Computed values

Compound	Space group	Case	Theory	Remark	Result	expt.
(110) Ir surface	-	12.2 Å film	r2SCAN	-	mean nearest-neighbour distance 2.645 angstrom; vertical distance between the film's topmost and bottommost nuclei 10.63 angstrom; shortest interatomic contact 2.608 angstrom	-
BiSb3SeTe5	-	two-dimensional structure	HSE06@PBE	-	EA 4.11 eV	-
stishovite (SiO2)	P42/mnm	(100) facet, 14.7 Å film	PBEsol	-	E_vac − E_VBM 8.54 eV	SiO2 (amorphous): ionisation energy = 9.4 eV
Be3Te2S	Cc	-	HSE06@PBE	-	computed E_gap 2.64 eV	-
ordered Mg1.5Zn0.5SO	Cmmm	-	PBEsol	-	Hill-averaged shear modulus GH 62.89 GPa; Young's modulus (Voigt–Reuss–Hill average) 155.1 GPa; highest Γ-point phonon frequency of the simulation cell 489.8 cm⁻¹; ν (Hill average) 0.234; longitudinal acoustic velocity (polycrystalline average) 7.141 km/s; polycrystalline transverse sound velocity 4.211 km/s	-
PtNiAl3	P3m1	(11-20) surface, 6.2 Å film	PBE	-	D(E) averaged from about 0.2 eV below to about 0.2 eV above EF 0.400 states/eV per atom	-
ZrNb2Mo3C6	P2/m	-	WC	doubtful: it includes the strain energy of another functional's geometry	ΔEf -0.33 eV atom⁻¹	-
(110) cubic elpasolite Rb2KCrF6 surface	-	6.3 Å film	PW91	-	E_vac − E_VBM 3.84 eV	-
β-AlGaO3	C2/m	-	TPSS	-	hole effective mass mh* harmonically averaged over directions 4.155 m_e	-
ordered GaTe0.5S0.5	-	two-dimensional structure	LDA	-	EA 4.18 eV	-
(11-20) Si2CGe surface	R3m	3.5 Å film	PBE+D3(BJ)	-	specific surface energy 1.07 J/m²	-
In3BNP3	Amm2	-	r2SCAN	-	mean atomic volume 19.2 Å³/atom	-
GaTe	-	neutral gallium vacancy defect (VGa) (site 3 of 3) in a sheet, 36-atom cell	HSE03	doubtful	E_vac − E_VBM 5.36 eV	-
(010) CrTaO4 surface	Cmmm	9.8 Å film	PBEsol	-	D(E) averaged from about 0.2 eV below to about 0.2 eV above EF 0.173 states/eV per atom; spin polarization P close to the Fermi level 99.75 %; largest atomic spin magnetic moment 2.797 Bohr magnetons	-
ordered Ga0.6Al0.4As0.8P0.2	Cm	-	PET-OMAD-S (machine-learned potential)	-	Hill-averaged shear modulus GH 37.09 GPa; Young's modulus (Voigt–Reuss–Hill average) 94.05 GPa; highest Γ-point phonon frequency of the simulation cell 407.1 cm⁻¹; mixing enthalpy with respect to Cm Ga3Al2P5 and Cm Ga3Al2As5 3.863 meV/atom	-
La2NiZnO6	R-3	neutral Zn vacancy, 40-atom cell	PBEsol	-	mean radial shift ⟨Δr⟩ of the defect's first neighbours (negative if inward) -0.001 angstrom; largest host-atom relaxation distance 0.153 angstrom	-